CoGa$_{3}$ contact on diamond(110)
functional: r2SCAN with HSE06 band edges
remark: this method failed its lab check
Φ$_{Bn}$: 4.19 eV
Φ$_{Bp}$: 1.11 eV

NbIr(110) on a Mo(110) substrate
functional: r2SCAN+rVV10
work of separation: 5.54 J/m^2
shortest interatomic distance across the interface: 2.56 Å
contact potential: -0.05 eV

I-42d AgGaTe2(101) on P31c Si3N4(10-10)
functional: r2SCAN+rVV10
work of separation: 1.14 J/m^2
shortest interatomic distance across the interface: 1.85 Å
interface dipole Δ: -0.10 eV

Ti$_{0.8}$Ta$_{0.2}$O$_{2.1}$–GaN interface
functional: dielectric-dependent PBE0
remark: a learned potential made the glass
calculated insulator band gap: 4.865 eV

LaZn contact on c-BN(001)
functional: DFT-r2SCAN
specific interfacial energy: 2.43 J/m^2

LaPb$_{3}$ contact on Si(110)
functional: r2SCAN with HSE06 band edges
remark: this method failed its lab check
Φ$_{Bn}$: 0.59 eV
Φ$_{Bp}$: 0.53 eV

Cc Cu2GeS3(010) on F-43m AlSb(110)
functional: r2SCAN+rVV10 with HSE06 band edges
valence band step from AlSb to Cu$_{2}$GeS$_{3}$: 0.09 eV
conduction band step from AlSb to Cu$_{2}$GeS$_{3}$: -0.24 eV

Tl(0001)/ThO$_{2}$(111)
functional: r2SCAN+rVV10
remark: this method failed a lab check: a work of adhesion's change between two substrates
work of separation: 0.50 J/m^2
work of adhesion (capped at twice the metal surface energy): 0.50 J/m^2
contact angle: 87 degrees

film of Hf$_{3}$V on SiO$_{2}$
functional: DFT-r2SCAN
remark: a learned potential made the glass
WF_eff: 3.551 eV
vacuum work function of the separated metal slab: 3.476 eV
unrelaxed W$_{ad}$: 2.831 J/m^2

Ba$_{2}$SnO$_{4}$(001) on a ScPtSb(100) substrate
functional: r2SCAN+rVV10
work of separation: 0.63 J/m^2
shortest interatomic distance across the interface: 2.10 Å
interface dipole Δ: -1.63 eV

film of largely disordered Al$_{3}$Ni on ZrO$_{2}$, with 7 interfacial O atoms per nm²
functional: DFT-r2SCAN
remark: a learned potential made the glass; this method failed its lab check
WF_eff: 3.670 eV

W3La on amorphous SiO2
functional: r2SCAN with HSE06 band edges
remark: a learned potential made the glass; doubtful
Φ$_{Bp}$: 5.937 eV